WC gives NaTlMnH6 (F-43m) (remark: not the ground state) a magnetic moment of 0.33 μB/atom.
PET-OMat-S (machine-learned potential) predicts that orthorhombic TiRhPtCu (Pmmm, no. 47) (at 6 GPa) has a volume of 13.7 Å^3/atom.
LC-ωPBE predicts that orthorhombic Cd$_4$OS$_3$ (Pmn2$_1$, no. 31) (under uniaxial strain of +1.5% in the [100] direction) has a calculated band gap of 6.75 eV.
MS-PBEl predicts that TaMnCo2 (P4/mmm) (spins parallel) has a magnetic moment of 0.46 μB/atom.